Calculated properties

1. HNMe2 adsorbed on α-cristobalite SiO2(101) with 4.9 NH2 per nm², adsorbed as the whole molecule, 0.61 per square nanometre: r2SCAN+rVV10 (remark: the surface is metastable, as it has a lower form) deformation energy of the substrate 0.03 eV, ΔE_def of the adsorbate 0.00 eV, interaction energy (E_int) of the distorted fragments, adsorbate and surface -0.56 eV, E_ads,nl (nonlocal dispersion part of the adsorption energy) -0.21 eV
2. EtOH adsorbed on AlN(10-10), with one F on each top Al and one H on each top N, coverage 1.08 per nm², intact: r2SCAN+rVV10 deformation energy of the substrate 0.09 eV, ΔE_def of the adsorbate 0.02 eV, interaction energy (E_int) of the distorted fragments, adsorbate and surface -0.97 eV, E_ads,nl (nonlocal dispersion part of the adsorption energy) -0.22 eV
3. O2 adsorbed at the bare (110) facet of InAs, adsorbed as the whole molecule, 0.64 per square nanometre: r2SCAN+rVV10 (remark: a bond of the surface opens) deformation energy of the substrate 1.70 eV, ΔE_def of the adsorbate 1.83 eV, interaction energy (E_int) of the distorted fragments, adsorbate and surface -4.38 eV, E_ads,nl (nonlocal dispersion part of the adsorption energy) -0.10 eV, change in zero-point energy upon adsorption 0.04 eV, top harmonic vibrational wavenumber of the adsorbate 754 cm-1
4. H2 on fluorinated wurtzite ZnO(10-10), surface F density 11.9 × 10¹⁴ cm⁻², adsorbed as the whole molecule, 0.75 per square nanometre: r2SCAN+rVV10 (remark: the surface is metastable, as it has a lower form) deformation energy of the substrate 0.00 eV, ΔE_def of the adsorbate 0.00 eV, interaction energy (E_int) of the distorted fragments, adsorbate and surface -0.09 eV, E_ads,nl (nonlocal dispersion part of the adsorption energy) -0.05 eV, change in zero-point energy upon adsorption 0.05 eV, top harmonic vibrational wavenumber of the adsorbate 4370 cm-1
5. CF4 on the (111) face of fluorinated bixbyite In2O3 with 3.4 bridging F/nm², adsorbed as the whole molecule, 0.56 per square nanometre: r2SCAN+rVV10 deformation energy of the substrate 0.00 eV, ΔE_def of the adsorbate 0.01 eV, interaction energy (E_int) of the distorted fragments, adsorbate and surface -0.42 eV, E_ads,nl (nonlocal dispersion part of the adsorption energy) -0.23 eV, change in zero-point energy upon adsorption 0.01 eV, top harmonic vibrational wavenumber of the adsorbate 1284 cm-1
6. acetylacetone (enol) adsorbed on amorphous Ta2O5 with 4.7 OH per nm², adsorbed as the whole molecule, 0.79 per square nanometre: r2SCAN+rVV10 (remark: one small patch, and a learned potential made the glass; the surface is metastable, as it has a lower form) deformation energy of the substrate 0.30 eV, ΔE_def of the adsorbate 0.04 eV, interaction energy (E_int) of the distorted fragments, adsorbate and surface -1.69 eV, E_ads,nl (nonlocal dispersion part of the adsorption energy) -0.60 eV
7. O2 on clean tetragonal SrTiO3(001) with an outermost SrO layer, adsorbed as the whole molecule, 0.83 per square nanometre: r2SCAN+rVV10 (remark: the real surface's reconstruction is left out) deformation energy of the substrate 0.02 eV, ΔE_def of the adsorbate 0.01 eV, interaction energy (E_int) of the distorted fragments, adsorbate and surface -0.25 eV, E_ads,nl (nonlocal dispersion part of the adsorption energy) -0.10 eV, change in zero-point energy upon adsorption 0.01 eV, top harmonic vibrational wavenumber of the adsorbate 1447 cm-1
8. AlMe2(OiPr) adsorbed on bare GaAs(110), adsorbed as the whole molecule, 0.74 per square nanometre: r2SCAN+rVV10 deformation energy of the substrate 0.48 eV, ΔE_def of the adsorbate 1.01 eV, interaction energy (E_int) of the distorted fragments, adsorbate and surface -3.28 eV, E_ads,nl (nonlocal dispersion part of the adsorption energy) -0.51 eV
9. ZrCl4 on Si(111) whose top Si atoms each carry one F, adsorbed as the whole molecule, 0.87 per square nanometre: r2SCAN+rVV10 (remark: an idealized termination; at best metastable, as a reacted form is lower in r2SCAN+rVV10) deformation energy of the substrate 0.02 eV, ΔE_def of the adsorbate 0.04 eV, interaction energy (E_int) of the distorted fragments, adsorbate and surface -0.43 eV, E_ads,nl (nonlocal dispersion part of the adsorption energy) -0.29 eV, change in zero-point energy upon adsorption 0.01 eV, top harmonic vibrational wavenumber of the adsorbate 420 cm-1
10. OH adsorbed on bare Ag(111), coverage 0.87 per nm², intact: r2SCAN+rVV10 deformation energy of the substrate 0.13 eV, ΔE_def of the adsorbate 0.01 eV, interaction energy (E_int) of the distorted fragments, adsorbate and surface -2.84 eV, E_ads,nl (nonlocal dispersion part of the adsorption energy) -0.13 eV, change in zero-point energy upon adsorption 0.11 eV, top harmonic vibrational wavenumber of the adsorbate 3802 cm-1
11. Ru(EtCp)2 adsorbed on bare Rh(111), coverage 1.01 per nm², intact: r2SCAN+rVV10 (remark: partly dissociated, with a bond stretched by over 18%) deformation energy of the substrate 0.40 eV, ΔE_def of the adsorbate 6.04 eV, interaction energy (E_int) of the distorted fragments, adsorbate and surface -9.08 eV
12. HBr on amorphous Si3N4 bearing F and NH at 4.3 and 4.3 per nm², respectively, adsorbed as the whole molecule, 0.86 per square nanometre: r2SCAN+rVV10 (remark: one small patch, and a learned potential made the glass; the surface is metastable, as it has a lower form; at best metastable, as a reacted form is lower in r2SCAN+rVV10) deformation energy of the substrate 0.03 eV, ΔE_def of the adsorbate 0.05 eV, interaction energy (E_int) of the distorted fragments, adsorbate and surface -0.48 eV, E_ads,nl (nonlocal dispersion part of the adsorption energy) -0.13 eV, change in zero-point energy upon adsorption 0.04 eV, top harmonic vibrational wavenumber of the adsorbate 1909 cm-1
13. CH4 on zinc-blende ZnS(110) covered by one H2S per top-layer Zn, one third dissociated to SH + H, adsorbed as the whole molecule, 0.82 per square nanometre: r2SCAN+rVV10 deformation energy of the substrate 0.00 eV, ΔE_def of the adsorbate 0.00 eV, interaction energy (E_int) of the distorted fragments, adsorbate and surface -0.18 eV, E_ads,nl (nonlocal dispersion part of the adsorption energy) -0.11 eV, change in zero-point energy upon adsorption 0.03 eV, top harmonic vibrational wavenumber of the adsorbate 3150 cm-1
14. clean monoclinic ZrO2(001) substrate after MoO2Cl2 adsorption, adsorbed as the whole molecule, 0.93 per square nanometre: r2SCAN+rVV10 (remark: partly dissociated, with a bond stretched by over 18%; the surface is metastable, as it has a lower form; at best metastable, as a reacted form is lower in r2SCAN+rVV10; a bond of the surface opens) deformation energy of the substrate 3.69 eV, ΔE_def of the adsorbate 3.21 eV, interaction energy (E_int) of the distorted fragments, adsorbate and surface -10.42 eV, E_ads,nl (nonlocal dispersion part of the adsorption energy) -0.60 eV, change in zero-point energy upon adsorption 0.04 eV, top harmonic vibrational wavenumber of the adsorbate 836 cm-1
15. OH on the bare nickel (100) surface, adsorbed as the whole molecule, 1.04 per square nanometre: r2SCAN+rVV10 deformation energy of the substrate 0.10 eV, ΔE_def of the adsorbate 0.01 eV, interaction energy (E_int) of the distorted fragments, adsorbate and surface -4.16 eV, E_ads,nl (nonlocal dispersion part of the adsorption energy) -0.14 eV, change in zero-point energy upon adsorption 0.13 eV, top harmonic vibrational wavenumber of the adsorbate 3733 cm-1
16. HBr on O-precovered Pt(111) (quarter monolayer, fcc hollows, 2×2 periodicity), adsorbed as the whole molecule, 0.94 per square nanometre: r2SCAN+rVV10 (remark: at best metastable, as a reacted form is lower in r2SCAN+rVV10) deformation energy of the substrate 0.06 eV, ΔE_def of the adsorbate 0.01 eV, interaction energy (E_int) of the distorted fragments, adsorbate and surface -0.66 eV, E_ads,nl (nonlocal dispersion part of the adsorption energy) -0.26 eV, change in zero-point energy upon adsorption 0.04 eV, top harmonic vibrational wavenumber of the adsorbate 2353 cm-1
17. dicobalt hexacarbonyl tert-butylacetylene adsorbed on bare Cu2O(111), adsorbed as the whole molecule, 0.81 per square nanometre: r2SCAN+rVV10 (remark: partly dissociated, with a bond stretched by over 18%; the surface is metastable, as it has a lower form; a bond of the surface opens) deformation energy of the substrate 3.25 eV, ΔE_def of the adsorbate 3.98 eV, interaction energy (E_int) of the distorted fragments, adsorbate and surface -9.08 eV, E_ads,nl (nonlocal dispersion part of the adsorption energy) -1.03 eV
18. Pt(MeCp)Me3 adsorbed on fluorinated bixbyite Y2O3(111), with 3.1 bridging F per nm², adsorbed as the whole molecule, 0.52 per square nanometre: r2SCAN+rVV10 deformation energy of the substrate 0.09 eV, ΔE_def of the adsorbate 0.07 eV, interaction energy (E_int) of the distorted fragments, adsorbate and surface -1.35 eV, E_ads,nl (nonlocal dispersion part of the adsorption energy) -0.53 eV
19. aniline adsorbed on TiN(111), with a full layer of F in the places of the next N, adsorbed as the whole molecule, 1.08 per square nanometre: r2SCAN+rVV10 (remark: an idealized termination) deformation energy of the substrate 0.02 eV, ΔE_def of the adsorbate 0.00 eV, interaction energy (E_int) of the distorted fragments, adsorbate and surface -0.60 eV, E_ads,nl (nonlocal dispersion part of the adsorption energy) -0.42 eV
20. N2O on an aminated monoclinic HfO2(001) slab with 3.8 bridging NH2 and 3.8 bridging OH per nm², adsorbed as the whole molecule, 0.95 per square nanometre: r2SCAN+rVV10 (remark: the surface is metastable, as it has a lower form) deformation energy of the substrate 0.03 eV, ΔE_def of the adsorbate 0.00 eV, interaction energy (E_int) of the distorted fragments, adsorbate and surface -0.42 eV, E_ads,nl (nonlocal dispersion part of the adsorption energy) -0.19 eV, change in zero-point energy upon adsorption 0.02 eV, top harmonic vibrational wavenumber of the adsorbate 2351 cm-1
21. InMe3 adsorbed on Co(0001), with a full layer of H in fcc hollows, adsorbed as the whole molecule, 1.19 per square nanometre: r2SCAN+rVV10 deformation energy of the substrate 0.01 eV, ΔE_def of the adsorbate 0.05 eV, interaction energy (E_int) of the distorted fragments, adsorbate and surface -0.74 eV, E_ads,nl (nonlocal dispersion part of the adsorption energy) -0.45 eV
22. NH2 adsorbate on fluorinated MgO(111), σ(bridging F) = 13.1 nm⁻², adsorbed as the whole molecule, 1.09 per square nanometre: r2SCAN+rVV10 deformation energy of the substrate 0.01 eV, ΔE_def of the adsorbate 0.00 eV, interaction energy (E_int) of the distorted fragments, adsorbate and surface -0.14 eV, E_ads,nl (nonlocal dispersion part of the adsorption energy) -0.07 eV, change in zero-point energy upon adsorption 0.04 eV, top harmonic vibrational wavenumber of the adsorbate 3455 cm-1
23. ZrCp(NMe2)3 adsorbed on GaN(0001), with OH on three in four of the top Ga atoms and H2O on the rest, adsorbed as the whole molecule, 0.95 per square nanometre: r2SCAN+rVV10 (remark: the slab has an unscreened polarization field; the surface is metastable, as it has a lower form) deformation energy of the substrate 0.10 eV, ΔE_def of the adsorbate 0.11 eV, interaction energy (E_int) of the distorted fragments, adsorbate and surface -1.04 eV, E_ads,nl (nonlocal dispersion part of the adsorption energy) -0.67 eV
24. SiMe3Cl adsorbed on 4H-SiC(000-1), with one H on each top C atom, adsorbed as the whole molecule, 1.02 per square nanometre: r2SCAN+rVV10 deformation energy of the substrate 0.00 eV, ΔE_def of the adsorbate 0.00 eV, interaction energy (E_int) of the distorted fragments, adsorbate and surface -0.34 eV, E_ads,nl (nonlocal dispersion part of the adsorption energy) -0.29 eV